amorphous HfO2 with 6.7×10¹⁴ OH/cm², reaction O-H* + HfCl4 → O-HfCl3* + HCl at a full inhibitor layer of hexafluoroacetylacetone (enol) (bound by Hhfac + OH* → C5HO2F6* + H2O; 2.5 per nm²), less one molecule per cell,, supercell area 1.19 nm², p_gas = 10 Pa | transition-state theory on rev-vdW-DF2//r2SCAN+rVV10 (remark: not checked against measurements; one patch of a glass that a learned potential made; the reference layer relaxed to a lower form; with estimated vibrations) | log10 of the net rate per site in s⁻¹ at 150 °C, ignoring competing reactions 4.1 | log10 of the net rate per site in s⁻¹ at 250 °C, ignoring competing reactions 3.8 | log10 of the net rate per site in s⁻¹ at 350 °C, ignoring competing reactions 3.4